chalcopyrite AgAlTe2 (at 8 GPa) was studied in WC, where its calculated Eg^dir equals 1.465 eV. In experiments on AgAlTe2 (chalcopyrite, I-42d) at ambient pressure, the band gap is 2.27 eV (300 K).
Sr2SiF8 [C2/m] was studied in AM05, where its calculated Eg^dir equals 6.920 eV.